| Compound | Symmetry | Method | Remark | Magnetic moment [μB/atom] |
|---|---|---|---|---|
| MoCsF3 | I4/mcm | r²SCAN+U | - | 0.00 |
| KAg2VS4 | P2 | r²SCAN+rVV10 | - | 0.00 |
| Cu3Pd5 | Im-3m | DFT-r2SCAN | - | 0.00 |
| RbNa2NiF6 | P-1 | r²SCAN+U | the magnetic order is undecided | 0.10 |
| LaCrSbO6 | C2/c | r²SCAN+U | - | 0.00 |
| bismuth manganese oxynitrate | P312 | r²SCAN+U+rVV10 | - | 0.00 |
| RbCs2I3 | P-3m1 | HSEsol | - | 0.00 |
| MnTcCl6 | P312 | r²SCAN+U | - | 0.00 |
| VLiNa2O4 | Pc | DFT-PBE | - | 0.00 |
| LiMnSb | F-43m | DFT-r2SCAN | - | 0.00 |
| B2 OsZr | - | DFT-r2SCAN | - | 0.00 |
| Al4RuTbGe2 | R-3m | DFT-r2SCAN | 4f moments left out | 0.00 |
| Fe3Li5O8 | F222 | r²SCAN+U | - | 0.00 |
| CuLi2As | P63/mmc | r²SCAN+rVV10 | - | 0.00 |
| Cu3CsSe3 | Pm-3n | DFT-PBEsol | - | 0.00 |
| Lu2O3 | R-3c | DFT-r2SCAN | - | 0.00 |
| ReNa2N3 | Cmc21 | DFT-r2SCAN | - | 0.00 |
| ZrCdZn | P63/mmc | DFT-r2SCAN | the magnetic order is undecided | 0.09 |
| Th6Cs7Cl31 | R-3 | r²SCAN+rVV10 | - | 0.00 |
| Pt2ThLu | P21/m | DFT-r2SCAN | - | 0.00 |
| vanadium oxydichloride | C2/c | r²SCAN+rVV10 | - | 0.00 |
| IrMgLi4O6 | C2 | DFT-r2SCAN | - | 0.00 |
| cesium zirconate | Cmcm | r²SCAN+rVV10 | - | 0.00 |
| stannite Cu2HgGeTe4 | I-42m | r²SCAN+rVV10 | - | 0.00 |